First-principles data

- NbB2 (space group P6/mmm), interstitial H, under 1 bar of H2, if no compound forms: RPBE on rescaled r2SCAN geometries (remark: not checked against measurements; the real crystal is probably full of vacancies, unlike this ideal one) log₁₀ solubility of H (H/host atomic ratio) at 100 °C -36.3, log₁₀ solubility of H (H/host atomic ratio) at 400 °C -21.7, log₁₀ solubility of H (H/host atomic ratio) at 800 °C -14.9